First-principles data

When rutile TiO2 with 2 Al for Ti and 1 O vacancy in 16 formula units (lowest arrangement found, (001) film at -2% biaxial strain, space group Cm, the ideal rutile cell's axes a ≤ b) is calculated with PBEsol (remark: the same calculation in PBEsol on the r2SCAN+rVV10 structure missed its lab check; the rutile cell can't hold a distortion that may lower it), the high-frequency dielectric constant along a is 6.35, the high-frequency dielectric constant along b is 6.35 and the optical dielectric constant along the c axis is 7.65.